## diffusion of the interstitial C along the (112)[1-10] symmetric tilt grain boundary in C11b WSi2
RPBE results
remark: not checked against measurements
ΔE_seg (reference: same defect in bulk WSi₂, negative = segregation favored): -2.08 eV